First-principles data

rev-vdW-DF2 gives SnGeO2 (space group P4mm) an atomic volume of 16.0 A^3/atom.

PBEsol gives rock-salt TmAs (space group Fm-3m) a net magnetization of 0.80 μB/atom.

LDA predicts that H4 Li4 Ti1 (space group No. 87) has a density of states within about 0.2 eV of the Fermi energy of 0.420 states/eV per atom, a DOS spin polarization near E$_F$ of 20.74 % and a largest atomic spin magnetic moment of 1.260 μ_B.

MACE-MPA-0+D3(BJ) (machine-learned potential) gives In2 Mg1 O6 Zn2 (space group No. 160) an atomic volume of 13.0 A^3/atom.